Simulation summary

1. Na2Te3Mo3O16 (C2), neutral O vacancy (site 6 of 8), 24-atom cell: DD-RSH-CAM theoretical gap between filled and empty levels 3.917 eV, net spin moment of the cell 0.000 μB
2. stannite SnCdCu2S4 (I-42m): HSE12s theoretical gap between filled and empty levels 1.284 eV
3. Ga4HgSb4Se (Cm), substitutional sulfur impurity at the antimony site (S(Sb)) (site 4 of 4), 1 in 12: SCAN+rVV10 theoretical gap between filled and empty levels 0.000 eV
4. Ge4Si3C3 (Cm), neutral Si vacancy (next to 4 Ge), 30-atom cell: DFT-PBEsol theoretical gap between filled and empty levels 0.000 eV
5. Ga3AlP2Sb2 (Pm), neutral Ga vacancy (site 1 of 3), 32-atom cell: DFT (LDA) theoretical gap between filled and empty levels 0.000 eV
6. Hf3PtSe8 (P-3m1): SG4 theoretical gap between filled and empty levels 0.193 eV
7. wurtzite ZnTe (P63mc), Fe substituting for Zn, 5.56% Fe: DFT-HSE06 theoretical gap between filled and empty levels 2.248 eV, net spin moment of the cell 4 μB, largest spin moment on one atom 3.491 μB
8. PdTiSi (Pnma): DFT-HSE06 theoretical gap between filled and empty levels 0.000 eV
9. β-TiBa2O4, substitutional antimony impurity at the titanium site (Sb(Ti)), 1 in 4: RS-DDH theoretical gap between filled and empty levels 2.466 eV, net spin moment of the cell 1 μB, largest spin moment on one atom 0.258 μB
10. SnHf3S4Se4 (P3m1), substitutional antimony impurity at the sulfur site (Sb(S)) (site 2 of 4), 1 in 12: rev-vdW-DF2 theoretical gap between filled and empty levels 0.000 eV
11. Cd3Mg3S4Te2 (P3m1), substitutional bismuth impurity at the tellurium site (Bi(Te)) (next to 1 Cd and 3 Mg), 1 in 8: DFT-PBEsol (remark: doubtful: the moment doesn't fit the electron count, so bands are partly filled on this k-mesh) theoretical gap between filled and empty levels 0.000 eV
12. YPSe (Cm), Br substituting for P (site 1 of 2), 1 in 10: DFT-PBEsol theoretical gap between filled and empty levels 0.000 eV